We ran HSE06-D3(BJ)//r2SCAN+rVV10 on the reaction O-Co(C5H5)* + iPrOH → O-Co(OiPr)* + CpH (co-reactant's ligand exchange; following O-H* + CoCp2 → O-Co(C5H5)* + CpH; the grafted Co is bonded to one O and one OH of the surface) on silanol-terminated SiO2(101) in the α-cristobalite structure, αOH = 4.9 OH/nm² (single silanols only) (1.63 nm² surface cell) (remark: not checked against measurements; a second program differs on some of this step's energies; the reference surface isn't in its lowest form; the reference surface relaxed to a lower form) and found that its reaction energy (from the separated reactants to the separated products) is 0.45 eV, its reaction energy (from the separated reactants to the adsorbed products, before desorption) is -0.24 eV and its desorption energy of the gaseous product is 0.69 eV.

When the surface reaction cyclo[CH(SiCl3)CHCHCHCH]* → (Cp)* + SiCl3* over Sc/Si-terminated ScSi(010), axis setting c < a < b is calculated with r2SCAN+rVV10//rev-vdW-DF2 (remark: not checked against measurements), the reaction energy (each species adsorbed separately) is -2.30 eV.

We ran optB88-vdW//rev-vdW-DF2 on the surface reaction CH3CH2OH_ads → CH2CH2OH_ads + H_ads on Mo(110) with 2.7 × 10¹⁴ cm⁻² of preadsorbed CH2CHCH2 (surface cell area 1.12 nm²) (remark: not checked against measurements) and found that its reaction energy (each species adsorbed separately) is -0.28 eV.

We ran rev-vdW-DF2 on the reaction COH* → CO* + H* on Hf/N-terminated HfN(100) (remark: not checked against measurements) and found that its reaction energy (each species adsorbed separately) is -1.41 eV.

When the reaction Y-O + HBr → Y-Br + H-O of one molecule with one Y-O bond in Y2O3 in non-crystalline form (for one 2.21 Å bond chosen as representative, with 6 O around the Y under attack and 4 Y around the leaving O, at 100°, 104° and 123° to the bond) is calculated with r2SCAN on r2SCAN+rVV10 geometries (remark: the same calculation in r2SCAN+rVV10 missed its lab check on reaction energies; a learned potential made the glass; other bonds change too; the search is unsure in glasses with a metal; the molecule falls apart with no barrier; the attacked bond doesn't fully break), the reaction energy (from the free gas and the empty glass, negative if favourable) is 0.11 eV.

We ran rev-vdW-DF2 on the reaction SiH3CH3* → CH3* + SiH3* on Ru/Si-terminated CsCl-type RuSi(110) precovered with 3.1 PF3 per nm² (surface cell area 0.97 nm²) (remark: not checked against measurements; it may split as it lands) and found that its reaction energy (each species adsorbed separately) is 0.55 eV.

When the reaction Ti-O + NH3 → Ti-NH2 + H-O of one molecule with one Ti-O bond in TiSi2O6 in non-crystalline form (at a representative 1.79 Å Ti–O bond, with the attacked Ti coordinated by 4 O, and the leaving O by 1 Si and 1 Ti at 129° to that bond) is calculated with PBE0-D3(BJ) on r2SCAN+rVV10 geometries (remark: the same calculation in r2SCAN+rVV10 missed its lab check on reaction energies; a learned potential made the glass; other bonds change too; the search is unsure in glasses with a metal; the attacked bond doesn't fully break), the reaction energy (from the free gas and the empty glass, negative if favourable) is 0.32 eV.

We ran r2SCAN+rVV10//rev-vdW-DF2 on CH3CH2CH2CH* dissociation to CH3CH2CH2C* + H* at the (111) surface of platinum (remark: not checked against measurements) and found that its reaction energy (each species adsorbed separately) is -0.94 eV.

When Ni(N,N,N',N'-tetramethylethylenediamine)Cl2* + AlCl3* → Ni(N,N,N',N'-tetramethylethylenediamine)Cl* + AlCl4* on Al-terminated Ni2Al3(10-11) (tmeda: tetramethylethylenediamine) is calculated with RPBE//rev-vdW-DF2 (remark: this method puts whole depositions too far uphill), the reaction energy (each species adsorbed separately) is 0.11 eV.

When N<sub>2</sub>H<sub>4</sub>* → 2 NH<sub>2</sub>* on F-precovered Ru(0001) (11.8 F/nm²) (1.02 nm² surface supercell) is calculated with RPBE//rev-vdW-DF2 (remark: not checked against measurements), the reaction energy (each species adsorbed separately) is 0.63 eV.

We ran optB88-vdW//rev-vdW-DF2 on splitting of SiH3Cl* into SiH3* and Cl* on Si-terminated RhSi(011) in the MnP structure type, indexed with b < a < c, precovered by 12.6 Si per square nanometre (surface cell area 1.58 nm²) (remark: not checked against measurements; the surface itself rearranges; the search may have missed a lower arrangement of the layer) and found that its reaction energy (each species adsorbed separately) is -0.87 eV.

We ran RPBE//r2SCAN+rVV10 on the reaction Si(SiH3)4(g) + H* → Si(SiH3)3* + SiH4(g) (exchange with a surface group; the two bonds swap partners) at a surface Ge atom on H-covered Ge(111) (1.25 nm² cell) (remark: not checked against measurements) and found that its reaction energy (from the separated reactants to the separated products) is 0.22 eV.

We ran RPBE//rev-vdW-DF2 on the reaction CH3OH* → CH2OH* + H* on Si-terminated ZrSi2(021) (axes c < a < b) (remark: not checked against measurements) and found that its reaction energy (each species adsorbed separately) is -0.47 eV.

When SiBrI* → SiI* + Br* on Si-terminated HfSi(210) (b < c < a) is calculated with rev-vdW-DF2 (remark: not checked against measurements), the reaction energy (each species adsorbed separately) is -0.18 eV.

When the reaction Ge2H6(g) → GeH3* + GeH3* (dissociative adsorption) at the two atoms of one dimer (bare Si and bare Si) on otherwise H-covered Si0.75Ge0.25(001)-2×1 (2.41 nm² cell) is calculated with HSE06-D3(BJ)//r2SCAN+rVV10 (remark: not checked against measurements; one random arrangement of the alloy; other bonds change too; the product isn't quite the equation's), the reaction energy (from the separated reactants to the product) is -1.49 eV.

We ran rev-vdW-DF2 on the dissociation step N2(a) → 2 N(a) over Rh(211) with an adlayer of 9.4 NH per nm² (surface cell area 1.07 nm²) (remark: not checked against measurements; the layer rearranges into a higher form than its reference, and a lower one may exist) and found that its reaction energy (each species adsorbed separately) is 1.98 eV.

When the dissociation step *CHCHCCCHCHC → *CCHCHCC + *C2H2 on the (100) facet of Ir is calculated with rev-vdW-DF2 (remark: not checked against measurements), the reaction energy (each species adsorbed separately) is -0.05 eV.

We ran RPBE//rev-vdW-DF2 on the reaction SiHN(CH3)2* → N(CH3)2* + SiH* on Mo/Si-terminated tetragonal MoSi2(110) (remark: not checked against measurements) and found that its reaction energy (each species adsorbed separately) is 0.03 eV.

When the etch step OH(g) → OH (on the site's own Si and its neighbour Si), with the surface's Si-Si parted (the first reaction of OH• near the Si-Si back bond of (*Si)(*SiH)2Si(OH)) on H-terminated Si(110) with one H per top-layer Si atom (1.25 nm² surface cell) is calculated with rev-vdW-DF2//r2SCAN+rVV10 (remark: not checked against measurements), the reaction energy (from the separated reactants to the product) is -2.19 eV.

We ran optB88-vdW//rev-vdW-DF2 on CH2OH* → HCHO* + H*, Al/Cu-terminated η2-CuAl(001), axes b < c < a (remark: not checked against measurements) and found that its reaction energy (each species adsorbed separately) is -0.54 eV.

We ran r2SCAN+rVV10//rev-vdW-DF2 on the HCN* → CN* + H* step on Al-terminated D0₂₃-ZrAl3(110) (remark: not checked against measurements) and found that its reaction energy (each species adsorbed separately) is 0.22 eV.

We ran rev-vdW-DF2 on r2SCAN+rVV10 geometries on the reaction Al-O + HBr → Al-Br + H-O of one molecule with one Al-O bond in Al2SiO5 in non-crystalline form (avg. over 3 typical bond sites) (remark: the same calculation in r2SCAN+rVV10 missed its lab check on reaction energies; a learned potential made the glass; the search is unsure in glasses with a metal; many such bonds gave no path; at some sites the attacked bond doesn't fully break; at some sites the search may have missed a lower form) and found that its reaction energy (from the free gas and the empty glass, negative if favourable) is 1.41 eV.

When the ligand transfer F* + AlCl(CH3)2 → Cl* + AlF(CH3)2, which hands Cl to a top Ni atom (originally bonded to 5 F) on (110)-oriented NiF2 surface (1.20 nm² surface cell) is calculated with r2SCAN+rVV10 (remark: not checked against measurements; the ligand ends on another atom), the reaction energy (from the separated reactants to the separated products) is -0.57 eV.

We ran rev-vdW-DF2 on Al(C2H5)Cl2(ads) → AlCl2(ads) + C2H5(ads) on mixed-terminated (Al/Ru) RuAl(110) (remark: this method puts whole depositions too far uphill) and found that its reaction energy (each species adsorbed separately) is 0.04 eV.

When the elementary step CHNH* + * → CH* + NH* on Al-terminated NiAl(100) is calculated with rev-vdW-DF2 (remark: not checked against measurements), the reaction energy (each species adsorbed separately) is -0.12 eV.

When the ligand transfer F* + AlCl(CH3)2 → CH3* + AlFCl(CH3), which hands CH3 to a top Hf atom (originally bonded to 5 F and 3 O) on fluorinated (-111) facet of m-HfO2 carrying 18.3 F per square nanometre (1.31 nm² surface cell) is calculated with HSE06-D3(BJ)//r2SCAN+rVV10 (remark: not checked against measurements; other bonds change too; the starting site has a lower form; the surface is metastable, as it has a lower form), the reaction energy (from the most strongly bound state found to the separated products) is 2.17 eV.

When the reaction Mo(CO)3* → Mo(CO)2* + CO* on Si-terminated Mo5Si3(110) is calculated with RPBE//rev-vdW-DF2 (remark: this method puts whole depositions too far uphill), the reaction energy (each species adsorbed separately) is -0.07 eV.

We ran optB88-vdW//rev-vdW-DF2 on the surface step AlH(CH3)2(ads) → AlH(CH3)(ads) + CH3(ads) on Al-terminated θ-CuAl2(001) with a preadsorbed hfac coverage of 2.2 nm⁻² (1.83 nm² cell, hfac: hexafluoroacetylacetonate) (remark: this method puts whole depositions too far uphill; the layer rearranges into a lower form than its reference; the surface itself rearranges; the search may have missed a lower arrangement of the layer) and found that its reaction energy (each species adsorbed separately) is -0.41 eV.

When the reaction Ti(NMe2)3* → Ti(NMe2)2* + NMe2* (further dissociation; following Ti(NMe2)4 → Ti(NMe2)3* + NMe2*; the grafted Ti is bonded to three Ta of the surface) on Ta(110) clean surface (1.23 nm² surface cell) is calculated with RPBE//r2SCAN+rVV10 (remark: not checked against measurements; the starting surface has a lower form), the reaction energy (to the product, at the best site found) is 0.42 eV.

When I abstraction from adsorbed SiI3OC(CH3)(CHC(CH3)(O)), giving SiI2OC(CH3)(CHC(CH3)(O))* + I*, on Co/Si-terminated CoSi2(110) is calculated with r2SCAN+rVV10//rev-vdW-DF2 (remark: not checked against measurements; a lower, chelated state may have been missed), the reaction energy (each species adsorbed separately) is -1.60 eV.

We ran optB88-vdW//rev-vdW-DF2 on the reaction Ti(CH3)2Cp2* + H* → Ti(CH3)Cp2* + CH4* on Si/Ti-terminated Ti5Si3(0001) (remark: this method puts whole depositions too far uphill; the program warned about an electronic state; an adsorbate's ring lies on the surface, and has nearly left its metal) and found that its reaction energy (each species adsorbed separately) is -1.01 eV.

We ran RPBE//rev-vdW-DF2 on the splitting of surface-bound SiH2Cl2 into surface-bound SiHCl2 and H on the Co/Si-terminated (100) face of CoSi already carrying 13.7 adsorbed silicon atoms per square nanometer (surface cell area 1.17 nm²) (remark: not checked against measurements) and found that its reaction energy (each species adsorbed separately) is -1.21 eV.